DFT results

HfMn (Fd-3m), Y substituting for Hf, 1 in 12
functional: r²SCAN
remark: doubtful: the cells may be in different spin or electronic states, so their differences needn't come from the stated change
total magnetic moment per cell: 4.913 μB